According to r²SCAN+DMFT at 600 K with a fixed double counting, paramagnetic, orthorhombic Fe₂Ir (space group Cmcm) has a DMFT gap in the paramagnetic phase of 0.0 eV, a max. local √⟨m_z²⟩ (DMFT) of 2.65 μB and a DMFT long-time local moment along one axis in the paramagnetic state, maximum over sites of 2.36 μB.
According to r2SCAN meta-GGA, Sr2Si5N8 (space group Pmn21) has an average volume per atom of 12 Å3/atom.
At the r2SCAN meta-GGA level, Cr3Si-type Nb₃Pt(321) shows an E_vac − EF of 3.9 eV.
Experiment gives CuGe2P3 (E1, F-43m) a bulk modulus of 86.7 GPa. According to r2SCAN meta-GGA, monoclinic CuGe₂P₃ (space group Cc) has a bulk modulus of 90 GPa.
At the r²SCAN+rVV10 level, Cd2SnGeP4 (space group I-4) shows an elastic shear modulus of 34 GPa and a modulus of elasticity of 89 GPa.
At the r²SCAN+rVV10 level, tetragonal cadmium diphosphide (space group I4₁22) shows a magnetic moment per atom of 0.0 μB/atom.
At the r2SCAN meta-GGA level, L12 LaPd₃ shows an elastic shear modulus of 47.1 GPa and a modulus of elasticity of 125 GPa.
According to r2SCAN meta-GGA, orthorhombic MnFeGa(113) (space group Pnma) has a surface formation energy of 1.8 J/m^2.
At the HSE06 hybrid DFT level, trigonal In₂Ga₄O₉ (space group P3̄c1) shows a calculated bandgap energy of 3.7 eV.
According to r²SCAN+U, orthorhombic Cr2Mo3O12 (space group Pbcn) has an elastic shear modulus of 34 GPa and a modulus of elasticity of 81 GPa.
According to r2SCAN meta-GGA, orthorhombic YPdGa (space group Pnma) has a magnetic moment per atom of 0.0 μB/atom.
When BeO (P63mc) is measured, the cohesive energy is 6.12 eV per atom (heats of formation). According to diffusion Monte Carlo on cohesion (with LDA's fixed nodes), wurtzite beryllia has a DMC atomization energy per atom of 6.10 eV/atom.